Compound; Symmetry; Case; Theory; Shortest sulfur-nickel distance [Å]; Distance between the S atom and the closest Ni site of the perfect lattice [Å]; S jump distance [Å]
Ni; No. 225; interstitial S diffusion, FM, at the highest saddle point for 3D diffusion, S coordinated by 6 Ni; RPBE; 1.93; 1.26; 2.51